Computed values

compound  space group  system  method  remark  result  observed
one tantalum atom incorporated on the zirconium sublattice of ZrSi2 at 4.6 Å below the silicon-terminated (021) face  -  axes c < a < b  r²SCAN+rVV10 on rescaled rev-vdW-DF2 geometries  the same calculation in rev-vdW-DF2 missed its lab check on pure metals  formation energy of substitutional Ta on the Zr site (referenced to the elemental solids) 1.11 eV  -
(101) surface of α-cristobalite SiO2 with a single-silanol density of 4.9 nm⁻²  -  surface O atom (bonded to Si, and to Si of the adsorbate; 0.4 Å below the adsorbate-free surface's top heavy atom) beside the adsorbed product of the step O-H* + SiMe3Cl → O-SiMe2Cl* + CH4, adsorbate coverage of 0.61 per nm²  r²SCAN+rVV10  the product may have lower forms  bonded O–Si distance 1.61 angstrom; O–Si(ads) bond length 1.63 angstrom  -
bare Co(0001) against SiOCH (modelled by methylated amorphous SiO2 with 2.8 Si-CH3 and 1.4 OH per nm²)  -  initial uptake of bis(ethylcyclopentadienyl)ruthenium after the inhibitor ethanol (100 Pa; a full layer wherever it stays), precursor gas at 10 Pa  transition-state theory on r²SCAN+rVV10 (no better than guessing on published processes)  this method missed its lab check on sticking probabilities; first steps on ideal surfaces, not a film's selectivity; one patch of a glass that a learned potential made; the limits are for a further step that takes 1 s or no time; the slab may have a lower form; this approach missed its lab check on selectivity; uptake on Co(0001) is rough; uptake on SiOCH is rough  lower limit of log10 of the uptake-rate ratio Co(0001)/SiOCH at 150 °C -8.0; upper limit of log10 of the uptake rate on Co(0001) over that on SiOCH at 150 °C -4.1  -
c-silicon  -  Cu on a lattice site, ground-state configuration in each charge state  DFT-r2SCAN  the spin is unsure  (0/-) defect level above the top of the valence band 0.30 eV; rate of change with pressure of ET − EV for the (0/-1) level -5 meV/GPa; linear pressure coefficient of E_CBM − ε(0/-1) -13 meV/GPa  Si (Fd-3m): defect level above the valence band = 0.46 eV (for Cu, acceptor, substitutional, activation energy)
6-cation-layer rutile (P42/mnm) GeO2(101) slab in vacuum  -  2×1 slab model with a 46 Å² cross section, 5 H2O added to each of its two faces  r²SCAN+rVV10  not checked against measurements; some molecules are loosely bound and turn easily; sensitive to the arrangement of H  magnitude of the vacuum-level step across the film 0.00 eV; ionization energy shift with respect to the bare film (referenced to the bulk band edge, average of both faces) -0.80 eV  -
P substituting for Sc at the Al3Sc(111)/Ti-terminated TiN(111) coincidence interface  -  interfacial solute density of one atom per 0.87 nm², 1:4 surface cells in coincidence at 0°, TiN side strained by -3.4% and -3.4%  RPBE  the same calculation in r2SCAN missed its lab check; an idealized interface, with no sites tried inside the TiN; the conductor would break within itself first  change in ideal work of separation per segregant atom, Rice-Wang thermodynamic model, segregant on the TiN fracture surface (negative if embrittling) -0.30 eV  -
4H-SiC  P63mc  Cl on C's site next to interstitial N, 4H polytype, charge 0, Cs symmetry, local vibrational mode: the only one found about its light atoms  PBEsol at r²SCAN's lattice  -  ω_harm 1132 cm⁻¹  -
Ti(CH3CH(CH3)O) adsorbed on N/Ti-terminated TiN(100)  -  -  rev-vdW-DF2  -  q_Bader(ads) 0.19 e; adsorbate-induced work function change, one adsorbate per 1.07 nm² -0.21 eV; wavenumber of the stiffest harmonic adsorbate mode 3010 cm⁻¹  -
diffusion of the Sc vacancy along the Σ5 (310)[001] symmetric tilt grain boundary in L12 Al3Sc  -  -  RPBE  not checked against measurements  segregation energy referenced to the identical defect in bulk Al3Sc (negative values favor segregation) -0.34 eV  -
the gas-phase dissociation GeMeF → GeMe + F  -  -  CCSD(T)//ωB97X-D3(BJ)  not checked against measurements  bond strength (BDE, 0 K) 5.46 eV  -
a free-standing (111) film of 5 cation layers cut from polar orthorhombic (Pca21) HfO2  -  polar axis c, with 3 H2O taken up on each face and 1 × (H⁺ taken off on the positive face and H⁺ added on the negative face) per 45 Å² cell  r²SCAN+rVV10  not checked against measurements  surface energy per unit area (mean of both faces, relative to the crystal and free H2O at 0 K) 0.1 J m-2; E_rel w.r.t. monoclinic P21/c bulk and H2O(g) at 0 K 68.1 meV per cation; relative energy of the parent bulk polymorph, referenced to bulk monoclinic P21/c 44.8 meV per cation; change in total energy per cell when the adsorbate-free film takes up H2O (negative if stabilizing) -9.419 eV  -
Pt(MeCp)Me3 adsorbed on bare Pt(111)  -  intact molecule, surface coverage 0.94 nm^-2  r²SCAN+rVV10  partly dissociated, with a bond stretched by over 18%  E_def(surface) 0.21 eV; E_def(adsorbate) 2.17 eV; interaction energy between the deformed adsorbate and the deformed surface -4.03 eV; nonlocal dispersion contribution to the adsorption energy -0.83 eV  -
amorphous InGaO_x (In/Ga = 1/5)  -  In atom (with a share of the trapped electrons; neighbours O at 2.13, 2.14, 2.15, 2.24 and 2.49 Å; nearest metal Ga at 2.92 Å; 2.0 Å from the defect) at an O vacancy (charge 0; the missing O was bonded to 2 In and 2 Ga; nearest metals In at 2.0 Å, In at 2.0 Å, Ga at 2.1 Å, Ga at 2.5 Å and Ga at 3.1 Å)  HSE06 ΔSCF on r²SCAN geometries  not checked against measurements; a learned potential made the glass  XPS chemical shift ΔEb of the In 3d level relative to its mean in the defect-free film -0.75 eV  -
boron nitride  F-43m, cubic  tensile axis ∥ [111], all other σij = 0  DFT-PBEsol  -  true tensile stress at 10.6% strain 61.5 GPa; true tensile stress at 11.2% strain 61.4 GPa; true tensile stress at 11.9% strain 59.7 GPa; true tensile stress at 12.5% strain 55.7 GPa  -
bare (0001) face of beta-Si3N4  -  P atom (bonded to 3 H, and to Si of the surface) of intact adsorbed PH3, adsorbate coverage of 0.67 per nm²  r²SCAN+rVV10  the surface is metastable, as it has a lower form; at best metastable, as a reacted form is lower  minimum P–H bond length 1.39 angstrom; largest bonded P–H distance 1.41 angstrom; distance from adsorbate P to the bonded surface Si atom 2.33 angstrom; height z (z = 0 at the top heavy atom of the adsorbate-free surface) 1.5 angstrom  -
OH adsorbed on the O-precovered (10.4 nm⁻²), Ni/Si-terminated NiSi(111) surface  -  cell cross-section 1.16 nm^2  rev-vdW-DF2  the surface itself rearranges; the layer rearranges into a lower form than its reference; the search may have missed a lower arrangement of the layer; may include a further rebuilding of the surface  q_Bader(ads) -0.78 e; work function shift upon adsorption -0.03 eV; wavenumber of the stiffest harmonic adsorbate mode 3723 cm⁻¹  -
the gas-phase ion-pair formation e⁻ + IrOBr4 → IrOBr3⁺ + Br⁻ + e⁻  -  -  B2GP-PLYP-D3(BJ)//ωB97X-D3(BJ)  not checked against measurements; spin-contaminated  minimum energy thermochemically required for the reaction at 0 K 7.20 eV  -
Si2N2O  -  recoiling O atom, sinoite structure, axes c < b < a, bonded to 2 Si, 200-atom cell at 0 K, kicked about 3° off the line of one of its bonds, away from that neighbour, 29° from pointing at a bonded neighbour, 99° from the c axis, on a line that passes 0.5 Å from the N atom 2.7 Å ahead, one trajectory after a recoil of 20.6 eV  PBEsol on r²SCAN geometries  not checked against measurements  highest potential energy of any trajectory frame, referenced to the ideal crystal 15.17 eV  -
fcc rhodium  -  r2SCAN-relaxed structure  HSE06 + Boltzmann transport with a constant mean free path  not checked against measurements  transverse orbital magnetoresistance Δρ/ρ at Bλ = 100 T nm (averaged over three axes) 0.73 %; transverse orbital magnetoresistance Δρ/ρ at Bλ = 1000 T nm (averaged over three axes) 20 %; ordinary (orbital) longitudinal magnetoresistance averaged over three axes at a field–mean-free-path product of 100 T nm 0.50 %; ordinary (orbital) longitudinal magnetoresistance averaged over three axes at a field–mean-free-path product of 1000 T nm 9.4 %  -
non-crystalline InGaZnO4  -  In atom (bonded to 5 O; 2.67 Å from the defect) at an O vacancy (charge 0; the missing O was bonded to 2 In and 1 Ga; nearest metals Ga at 1.7 Å, In at 1.9 Å, In at 2.7 Å, In at 3.5 Å and In at 3.6 Å)  DFT-r2SCAN  not checked against measurements; a learned potential made the glass; with the core hole its sign may differ  initial-state ΔBE(In 1s) vs. the In mean in the defect-free film 0.29 eV; initial-state chemical shift of the In 1s XPS binding energy from the same atom's defect-free value 0.37 eV  -
freestanding ZrO2 membrane with (001) faces and 6 cation layers, derived from the polar oIII polymorph (Pca2_1)  -  polar axis c, 1×2 cell, with 2 × (OH⁻ added on the positive face and H⁺ added on the negative face), doped with 1 Si for Zr per 53 Å² cell, dopants in the middle layers  r²SCAN+rVV10  not checked against measurements  silicon doping energy ΔE for film + SiO2 (α-cristobalite) → doped film + ZrO2 (monoclinic) 1.159 eV per Si  -
breaking of the Si-C bond in a cluster model of SiC or SiCO, SiF3-CH2SiH3, through acid hydrolysis with H3O⁺ in water  -  3 additional explicit H₂O, etchant at 1 mol L⁻¹, alternative pathway (associative) rather than the lowest found  LC-ωPBE-D3(BJ)/SMD//B3LYP-D4  this method missed its lab check; probably too high, as the hydronium must stay beside the bond  activation free energy at 25 °C (largest rise from the reactants or any earlier minimum) 183.5 kJ mol⁻¹  -
amorphous InGaO_x (In/Ga = 3/1)  -  108 O atoms, sample 2, generated by quenching, no defect introduced  DFT-r2SCAN  not checked against measurements; a learned potential made the glass  standard deviation of the initial-state O 1s core-level shift across atoms 0.33 eV; most negative O 1s core-level binding-energy shift from the average (initial-state approximation) -0.99 eV; maximum ΔEB(O 1s) (initial-state, relative to the atoms' mean) 0.83 eV  -
gaseous Mo(iPrCp)H  -  name: hydrido(isopropylcyclopentadienyl)molybdenum  ωB97M-V without VV10//ωB97X-D3(BJ)  not checked against measurements; a ground state's spin is unsure  isotropic static electronic polarizability 19.8 Å³  -
(001)-oriented anatase TiO2 after surface hydroxylation (4.7 × 10¹⁴ terminal OH groups/cm²)  -  O atom (in C2F3O2; bonded to C, and to Ti of the surface) of the adsorbed product of the step OH* + CF3COOH → O2CCF3* + H2O, adsorbate coverage of 0.78 per nm²  HSE06 ΔSCF on r²SCAN+rVV10 geometries  not checked against measurements; the real surface's full reconstruction is left out; the product may have lower forms  O 1s binding energy shift relative to O bonded to C in gas-phase CF3COOH -1.72 eV  -
the aqueous cleavage of the Si-O bond of Si(OSiH3)2F-OSiH3 (a cluster model of SiO2) by water (helped by H3PO4)  -  3 further explicit waters, etchant at 1 mol/L, associative path  ωB97M-V/SMD//B3LYP-D4  this method missed its lab check  ΔE_elec of the reactant complex vs. separated reactants -35.6 kJ mol⁻¹; relative electronic energy of TS1 (Si–O bond forming, separated reactants = 0) -16.2 kJ mol⁻¹; electronic energy of adduct IM1 with respect to the separated reactants -22.8 kJ mol⁻¹; electronic energy of TS2 (H transfer) relative to the separated reactants -6.0 kJ mol⁻¹; relative electronic energy of the second intermediate (adduct, separated reactants set to zero) -15.3 kJ mol⁻¹; electronic energy ΔE of the third TS (transfer of H) measured from the isolated reactants -3.4 kJ mol⁻¹  -
the gas-phase dissociation SnMeI3 → SnMeI2 + I  -  -  PBE0-D3(BJ)//ωB97X-D3(BJ)  not checked against measurements  bond strength (BDE, 0 K) 2.54 eV  -
elementary step CH3NH* + * → CH3N* + H* on tetragonal WSi2(112) with Si termination  -  -  harmonic transition-state theory on r²SCAN+rVV10//rev-vdW-DF2  the same calculation in rev-vdW-DF2 missed its lab check on barriers; the surface itself rearranges  log10 k_fwd (s⁻¹) at 200 °C -3.8; log10 k_fwd (s⁻¹) at 300 °C -1.0; log10 k_fwd (s⁻¹) at 400 °C 0.9; log10 kb (s⁻¹ per site, unit coverages) at 300 °C -1.4  -
amorphous multicomponent oxide with In, Ga and Zn cations in a mole ratio of 5:1:3  -  O atom (bonded to 3 In at 2.11 to 2.16 Å), sample 2, generated by quenching, no defect introduced  DFT-r2SCAN  such values missed their lab check; a learned potential made the glass  ¹⁷O quadrupolar coupling constant C_Q 3.91 MHz; asymmetry parameter of the nuclear quadrupole interaction 0.82  -
Ag(100) + 0.8 Cl/nm² (adsorbed on the bare surface)  -  reaction 1/2 Cl2(g) → Cl(surface), 1.33 nm^2 surface supercell  rev-vdW-DF2//r²SCAN+rVV10  r2SCAN+rVV10 missed its lab check  cumulative average reaction energy up to this coverage, starting from zero -1.78 eV  -
the reaction CH3* → CH2* + H* on Mo(110) precovered with 5.3 CH3 per nm²  -  1.12 nm² cell  harmonic transition-state theory on r²SCAN+rVV10//rev-vdW-DF2  the same calculation in rev-vdW-DF2 missed its lab check on clean surfaces' barriers  log10 k_fwd (s⁻¹) at 200 °C 8.6; log10 k_fwd (s⁻¹) at 300 °C 9.4; log10 k_fwd (s⁻¹) at 400 °C 9.9  -
gaseous c-C3F6O⁺  -  doublet, rearranged, cation of: hexafluoropropylene oxide  ωB97X-D3(BJ)  -  shortest carbon–fluorine distance 1.251 angstrom; shortest C-C distance 1.543 Å; shortest carbon–oxygen distance 1.248 angstrom  -